DFT results

According to r2SCAN with half a core hole, an O atom (neighbours Ga at 1.84 Å (which has 4 O), Ga at 1.86 Å (4 O), In at 2.19 Å (5 O)) in amorphous InGaZnO4 (cooled at 3 K/ps) (defect-free, quenched sample 2, 1 eV broadening, energy scale calibrated to ZnO's measured peak) (remark: not checked against measurements; a learned potential made the glass) has an O K-edge XAS peak cross-section (1st of 4 peaks) of 1.20 Mb, an oxygen K-edge photoabsorption cross section at peak 2 of 4 of 0.93 Mb, a σ_peak (O K-edge XAS, peak 3 of 4) of 0.45 Mb and a peak absorption cross section σ_peak at the oxygen K edge (4th peak out of 4) of 0.46 Mb.